CaBiO3 in R3, no. 146 | DFT (r2SCAN) | centroid of the Ca-projected phonon DOS 221 1/cm | centroid of the Bi-projected phonon DOS 128 1/cm | centroid of the O-projected phonon DOS 361 1/cm
CaHf(PO4)2 in C2/m, no. 12, electrons | HSE06+SOC | S (600 K, doping 1e+18 cm⁻³) -646 μV K⁻¹ | S (600 K, doping 1e+19 cm⁻³) -448 μV K⁻¹ | S (600 K, doping 1e+20 cm⁻³) -257 μV K⁻¹ | S (600 K, doping 1e+21 cm⁻³) -106 μV K⁻¹
CaIn2S4 in Cccm, no. 66, 300 K | DFT (r2SCAN) | grain-interior phonon thermal conductivity parallel to a at 100 nm grain size 2.0 W m-1 K-1 | intragrain lattice thermal conductivity along b for a grain size of 100 nm 0.86 W m-1 K-1 | κ_L ∥ c (within one 100 nm grain) 0.87 W m-1 K-1
TiMnCoSi in F-43m, at 300 K | DFT (r2SCAN) | κ_ph 56 W m-1 K-1 | isotopically pure lattice thermal conductivity 62 W m-1 K-1 | phonon thermal conductivity for a grain size of 100 nm 35 W m-1 K-1 | phonon thermal diffusivity 18 mm²/s | isochoric heat capacity Cv 3.09 MJ/(m³ K) | mode-heat-capacity-weighted average anharmonic linewidth as a percentage of frequency 0.19